Calculated properties

When the (110) surface of Mg2PtAg (P4/mmm) (8.8 Å film) is calculated with PBE (remark: doubtful: it includes the strain energy of another functional's geometry), the γ_surf is 1.05 J m⁻².
We ran r²SCAN+SOC on the (11-20) surface of Pb2CGe (R3m) (9.9 Å film) and found that its calculated bandgap is 0.00 eV.